Cd2TeSe (P-4m2) by DFT-r2SCAN => theoretical density 5.62 g/cm³, formation energy with respect to competing phases 15 meV atom⁻¹, atomisation energy per atom 2.39 eV/atom
Al7FeSi8O28(110) surface (P1, triclinic) by DFT-r2SCAN => E_surf 1.33 J/m^2